| compound | symmetry | method | result |
|---|---|---|---|
| CuInMn2Se4 | P4_2/nmc | PBE | magnetic moment per atom 0.00 Bohr magnetons per atom |
| PtSnU | F-43m | r2SCAN | crystallographic density Dx 12.38 g/cm³; formation energy ΔEcp relative to the most competing phases -44 meV per atom; atomisation energy per atom 5.57 eV per atom; D(EF) 0.31 per eV per atom |
| AlBeH5 | P2_1 | HSE06 | magnetic moment per atom 0.00 Bohr magnetons per atom |
| KCu2Sb2 | I4/mmm | r2SCAN+rVV10 | crystallographic density Dx 5.88 g/cm³; formation energy ΔEcp relative to the most competing phases 58 meV per atom; atomisation energy per atom 3.13 eV per atom; D(EF) 0.25 per eV per atom |